We ran r2SCAN+rVV10 on the etch step (*N)SiF3 + HCl(g) → *NH + SiClF3(g) (HCl breaking the last Si-N back bond; once the site has reacted with 2 HF) on amorphous Si3N4 with 4.3 NH2 and 4.3 NH per nm² (at the Si that starts bonded to F at 1.58, F at 1.58, F at 1.58 and N at 1.67 Å, whose 1.67 Å bond breaks, 1.16 nm² cell) (remark: a proton is already shared or passed in the adsorbed state; one patch of a glass that a learned potential made; one site of one small amorphous model; the surface is metastable, as it has a lower form) and found that its zero-point vibrational energy (ZPVE) correction to the barrier height from the adsorbed state is -0.04 eV and its zero-point energy correction to the adsorption energy prior to reaction is 0.18 eV.
We ran r2SCAN+rVV10 on the reaction F* + H* → HF(g) (recombinative desorption) at the two atoms of one dimer (Si-F and Si-H) on otherwise Cl-covered Si(001)-2×1 (2.36 nm² cell) (remark: the saddle may be that of another motion) and found that its ΔZPE of the activation barrier is 0.00 eV.
When the etch step (*Si)GeH3 → *SiH + GeH2(g) (GeH2 leaving; once the site has reacted with 2 H2) on H-covered Si0.5Ge0.5(100) surface (2×1, 1 H on each dimer atom) (at the Ge initially coordinated to three H (1.53, 1.53, 1.54 Å) and one Si (2.40 Å), cleavage of its 1.53 and 2.40 Å bonds, 1.22 nm² surface cell) is calculated with r2SCAN+rVV10 (remark: one random arrangement of the alloy; the saddle covers only part of the step), the zero-point vibrational energy correction to the barrier is -0.08 eV.
When the reaction Ge-H* + ZrCp(NMe2)3 → Ge-NMe2* + ZrH(C5H5)(NMe2)2 (ligand's swap with surface hydrogen) on Ge(100)-2×1 with both atoms of every dimer capped by a single H (slab model with a 1.28 nm² lateral cell) is calculated with r2SCAN+rVV10, the ZPE(TS) − ZPE(adsorbed state) is -0.01 eV, the zero-point energy correction to the transition-state energy relative to the separated reactants is 0.01 eV, the ZPE correction to the adsorption energy of the unreacted adsorbed state is 0.02 eV and the difference in zero-point energy between the separated products and the separated reactants (products minus reactants) is 0.00 eV.
When the etch step (*O)3SiF + HF(g) → (*O)2SiF2 + *OH (HF breaking the Si-O back bond, with a neighbouring group of the surface as the proton's relay) on amorphous SiO2 with 1.4 × 10¹⁴ free OH groups/cm² (fourfold-coordinated Si, initially 1.58 Å from F and 1.63/1.63/1.65 Å from its O neighbors, 1.63 Å bond dissociates, 1.45 nm² simulation cell) is calculated with r2SCAN+rVV10 (remark: one patch of a glass that a learned potential made; one site of one small amorphous model; other bonds change too; the surface is metastable, as it has a lower form), the zero-point vibrational energy (ZPVE) correction to the barrier height from the adsorbed state is -0.07 eV, the ZPE correction to the transition-state energy relative to the separated reactants is 0.03 eV and the zero-point vibrational energy (ZPVE) contribution to the reaction energy from isolated reactants to product is 0.08 eV.
When the ligand transfer F* + SiCl3(CH3) → Cl* + SiFCl2(CH3), which hands Cl to a top Hf atom (originally bonded to 6 F) on amorphous HfF4 (1.39 nm² cell) is calculated with r2SCAN+rVV10 (remark: one site of one small amorphous model), the ΔE_ZPE for the barrier measured from the adsorbed state is 0.00 eV, the zero-point energy correction to the transition-state energy, relative to the separated reactants is 0.03 eV, the ZPE correction to the adsorption energy before reaction is 0.03 eV and the reaction ZPE change, ΔZPE_rxn (separated products minus separated reactants) is 0.01 eV.
We ran r2SCAN+rVV10 on the etch step F(g) → F (on its neighbour Si), with the surface's C-Si parted (the first reaction of F• near the C-Si back bond of (*Si)3CF) on 4H-SiC(000-1), with one F on each top C atom (0.98 nm² cell) (remark: on the hexagonally stacked one of this polytype's two terraces) and found that its ΔE_ZPE for the barrier measured from the adsorbed state is -0.01 eV, its zero-point energy correction to the transition-state energy, relative to the separated reactants is 0.00 eV, its ZPE correction to the adsorption energy before reaction is 0.01 eV and its change in zero-point energy from the separated reactants to the product is 0.04 eV.
We ran r2SCAN+rVV10 on the etch step *Sn + *OH + HBr(g) → *Sn-Br + H2O(g) (HBr turning OH into H2O) on hydroxylated rutile SnO2(110), with 4.7 terminal OH and 4.7 bridging OH per nm² (1.29 nm² cell) (remark: may be too low, as electrons may enter the slab's coarsely sampled conduction band; sensitive to the slab's thickness; the saddle covers only a later part of the step) and found that its zero-point correction to the activation barrier (from the start of the path) is 0.03 eV.
We ran r2SCAN+rVV10 on the etch step *AlF + HF(g) → *AlF-F + H (on 1 O) (HF splitting its H-F bond; once the site has reacted with 1 HF) on bare amorphous Al2O3 (at a site with one Al that starts bonded to F at 1.66, O at 1.71, O at 1.79 and O at 1.83 Å, 1.11 nm² cell) (remark: one patch of a glass that a learned potential made) and found that its zero-point vibrational energy (ZPVE) correction to the barrier height from the adsorbed state is -0.04 eV, its ZPE correction to the transition-state energy relative to the separated reactants is 0.03 eV, its zero-point energy correction to the adsorption energy prior to reaction is 0.07 eV and its zero-point vibrational energy (ZPVE) contribution to the reaction energy from isolated reactants to product is 0.13 eV.